Simulation summary

According to PBEsol, Cs2KAt3 [P-3m1] has an elastic Debye temperature of 83.69 K.

At the HSE06 level, K₃AgBr₃I [Cm] shows an elastic Debye temperature of 137.7 K.

At the PBEsol level, intermetallic La₂RhAu [R3m] shows an elastic Debye temperature of 169.9 K.

At the PBEsol level, Be₃ZnS₃Se [P3m1] shows an elastic Debye temperature of 502.6 K.

At the PBEsol level, YSbO2S [P3m1] shows an elastic Debye temperature of 406.3 K.

At the HSE06 level, CaAg4P2 [Cmmm] shows an elastic Debye temperature of 259.9 K.

At the PET-OMat-S (machine-learned potential) level, ordered GaAs₀.₈P₀.₂ [Imm2] shows an elastic Debye temperature of 331.7 K.

According to PBEsol, NaAlS2 [C2/c] has an elastic Debye temperature of 313.1 K.

According to PBEsol, InAl₄P₄Sb [R3m] has an elastic Debye temperature of 389.2 K.

At the HSE06 level, Ca₄N₂HI [R3̄m] shows an elastic Debye temperature of 406.4 K.

At the r²SCAN level, PbSi₄C₅ [I4̄] shows an elastic Debye temperature of 796.4 K.

At the PBEsol level, CdZn4STe4 [I-4] shows an elastic Debye temperature of 224.5 K.

According to PBEsol, PtLi2In [P4/mmm] has an elastic Debye temperature of 255.9 K.

At the MACE-MPA-0 (machine-learned potential) level, K2Bi2O5 [P1] shows an elastic Debye temperature of 196.0 K.

According to PET-OMat-S (machine-learned potential), TaPt [R-3m] has an elastic Debye temperature of 246.3 K.

According to PBE0-1/3, the barium strontium niobium oxide BaSrNb₄O₁₂ [P2/m] has an elastic Debye temperature of 471.9 K.

At the PBEsol level, In₃PSb₂ [P3m1] shows an elastic Debye temperature of 212.4 K.

According to PBEsol, the silver thallium tin chloride AgTlSnCl₆ [P312] has an elastic Debye temperature of 122.1 K.

According to PBEsol, Ca4CdTe5 [I4/mmm] has an elastic Debye temperature of 236.0 K.

At the PBEsol level, ZnHgSi2O6 [R3] shows an elastic Debye temperature of 638.0 K.

According to MACE-MPA-0 (machine-learned potential), intermetallic CoGa₂ [P4/mmm] has an elastic Debye temperature of 397.8 K.

According to PBEsol, HgMg5S4Te2 [R3] has an elastic Debye temperature of 220.6 K.

At the BEEF-vdW level, InGa3P3Sb [Pm] shows an elastic Debye temperature of 317.8 K.

According to PBEsol, RbLiMgO2 [C2/m] has an elastic Debye temperature of 363.1 K.